First-principles data

DFT (r2SCAN) gives an In atom (with a share of the trapped electrons; neighbours O at 2.20, 2.22, 2.23 and 2.40 Å; nearest metal In at 2.94 Å; 3.37 Å from the defect) at interstitial H (charge -1; as a hydroxyl; nearest metals In at 2.4 Å, In at 2.7 Å, In at 2.7 Å, In at 3.3 Å and In at 3.4 Å) in In-Zn-O in the amorphous phase (In:Zn at. ratio 2:1) (remark: a learned potential made the glass; it may ionize in a larger cell; metals trap two of the electrons, and in HSE06 such forms are almost never as stable as charge +1) a gain of s electrons in the atom's sphere (relative to the same atom without the defect) of 0.13.

DFT (r2SCAN) predicts that a Ga atom (with a share of the trapped electrons; neighbours O at 1.90, 2.00 and 2.06 Å; H at 1.79 Å; nearest metal In at 2.75 Å; 1.5 Å from the defect) at an O vacancy holding one H (charge -1; as H on metal; the missing O was bonded to 2 In and 1 Ga; nearest metals Ga at 1.5 Å, In at 2.0 Å, In at 2.6 Å, In at 3.2 Å and Ga at 3.2 Å) in In-Ga-O in the amorphous phase (In:Ga at. ratio 2:1) (remark: a learned potential made the glass; it may ionize in a larger cell; metals trap two of the electrons, and in HSE06 such forms are almost never as stable as charge +1) has a gain of s electrons in the atom's sphere (relative to the same atom without the defect) of 0.07.

DFT (r2SCAN) gives an In atom (with a share of the trapped electrons; neighbours O at 2.17, 2.20 and 2.36 Å; nearest metal Zn at 2.91 Å; 2.06 Å from the defect) at an O vacancy holding one H (charge -1; as H on metal; the missing O was bonded to 2 In and 2 Zn; nearest metals Zn at 1.7 Å, Zn at 2.0 Å, In at 2.1 Å, In at 2.1 Å and In at 3.1 Å) in non-crystalline In–Ga–Zn oxide with [In]:[Ga]:[Zn] = 1:1:2 (remark: a learned potential made the glass; it may ionize in a larger cell; metals trap two of the electrons, and in HSE06 such forms are almost never as stable as charge +1) a gain of s electrons in the atom's sphere (relative to the same atom without the defect) of 0.21.

DFT (r2SCAN) gives a Ga atom (with a share of the trapped electrons; neighbours O at 1.85, 1.89 and 1.92 Å; nearest metal Zn at 2.47 Å; 4.17 Å from the defect) at interstitial H (charge -1; as a hydroxyl; nearest metals Zn at 2.4 Å, Ga at 2.4 Å, Zn at 2.5 Å, Zn at 2.7 Å and Zn at 2.7 Å) in amorphous Ga-Zn oxide (Ga:Zn = 1:5) (remark: a learned potential made the glass; metals trap two of the electrons, and in HSE06 such forms are almost never as stable as charge +1; includes a lasting rearrangement of the glass) a gain of s electrons in the atom's sphere (relative to the same atom without the defect) of 0.09.

DFT (r2SCAN) predicts that an In atom (with a share of the trapped electrons; neighbours O at 2.17, 2.21, 2.25 and 2.44 Å; nearest metal Ga at 3.18 Å; 4.09 Å from the defect) at interstitial H (charge -1; as a hydroxyl; nearest metals Ga at 2.2 Å, Zn at 2.3 Å, In at 2.4 Å, In at 3.0 Å and In at 3.0 Å) in non-crystalline In–Ga–Zn oxide with [In]:[Ga]:[Zn] = 2:1:1 (remark: a learned potential made the glass; it may ionize in a larger cell; metals trap two of the electrons, and in HSE06 such forms are almost never as stable as charge +1) has a gain of s electrons in the atom's sphere (relative to the same atom without the defect) of 0.23.

DFT (r2SCAN) predicts that a Ga atom (with a share of the trapped electrons; neighbours O at 1.90, 1.91, 1.94 and 2.24 Å; nearest metal Ga at 2.76 Å; 1.72 Å from the defect) at an O vacancy with one H 2.4 Å away (charge -1; as H on metal; the missing O was bonded to 3 Ga; the metals nearest to the vacant site are Ga at 1.5 Å, Ga at 1.7 Å, Ga at 2.1 Å, Ga at 3.1 Å and Zn at 3.4 Å) in Ga-Zn-O in the amorphous phase (Ga:Zn at. ratio 5:1) (remark: a learned potential made the glass; metals trap two of the electrons) has a gain of s electrons in the atom's sphere (relative to the same atom without the defect) of 0.07.

DFT (r2SCAN) predicts that an In atom (with a share of the trapped electrons; neighbours O at 2.08, 2.23, 2.41 and 2.45 Å; nearest metal Ga at 2.70 Å; 1.87 Å from the defect) at an O vacancy (charge 0; the missing O was bonded to 1 In and 2 Ga; nearest metals Ga at 1.5 Å, In at 1.9 Å, Ga at 2.4 Å, In at 3.2 Å and Ga at 3.6 Å) in In-Ga-O in the amorphous phase (In:Ga at. ratio 1:2) (remark: a learned potential made the glass) has a gain of s electrons in the atom's sphere (relative to the same atom without the defect) of 0.15.

DFT (r2SCAN) gives an In atom (with a share of the trapped electrons; neighbours O at 2.15, 2.17, 2.29 and 2.44 Å; nearest metal Zn at 2.75 Å; 3.81 Å from the defect) at interstitial H (charge -1; as a hydroxyl; nearest metals Zn at 2.4 Å, Ga at 2.4 Å, Ga at 2.5 Å, Ga at 2.7 Å and In at 2.9 Å) in non-crystalline In–Ga–Zn oxide with [In]:[Ga]:[Zn] = 3:2:1 (remark: a learned potential made the glass; metals trap two of the electrons, and in HSE06 such forms are almost never as stable as charge +1; includes a lasting rearrangement of the glass) a gain of s electrons in the atom's sphere (relative to the same atom without the defect) of 0.12.

DFT (r2SCAN) predicts that a Ga atom (with a share of the trapped electrons; neighbours O at 1.91, 1.92 and 1.94 Å; nearest metal Ga at 2.51 Å; 1.6 Å from the defect) at an O vacancy (charge 0; the missing O was bonded to 2 Ga and 1 Zn; nearest metals Ga at 1.5 Å, Ga at 1.6 Å, Zn at 3.3 Å, Ga at 3.3 Å and Ga at 3.5 Å) in amorphous Ga-Zn oxide (Ga:Zn = 2:1) (remark: a learned potential made the glass) has a gain of s electrons in the atom's sphere (relative to the same atom without the defect) of 0.11.

DFT (r2SCAN) predicts that a Ga atom (with a share of the trapped electrons; neighbours O at 1.87, 1.93 and 2.01 Å; nearest metal In at 2.56 Å; 3.28 Å from the defect) at interstitial H (charge -1; as a hydroxyl; nearest metals In at 2.4 Å, Ga at 2.5 Å, Ga at 2.7 Å, In at 2.8 Å and In at 2.8 Å) in amorphous In-Ga-Zn oxide (In:Ga:Zn = 1:4:1) (remark: a learned potential made the glass; metals trap two of the electrons, and in HSE06 such forms are almost never as stable as charge +1; includes a lasting rearrangement of the glass) has a gain of s electrons in the atom's sphere (relative to the same atom without the defect) of 0.13.

DFT (r2SCAN) predicts that an In atom (with a share of the trapped electrons; neighbours O at 2.13, 2.14, 2.17 and 2.19 Å; nearest metal In at 2.72 Å; 1.77 Å from the defect) at an O vacancy (charge 0; the missing O was bonded to 3 In; nearest metals In at 1.8 Å, In at 2.0 Å, In at 2.5 Å, Zn at 3.4 Å and Ga at 3.5 Å) in amorphous In-Ga-Zn oxide (In:Ga:Zn = 2:3:1) (remark: a learned potential made the glass) has a gain of s electrons in the atom's sphere (relative to the same atom without the defect) of 0.09.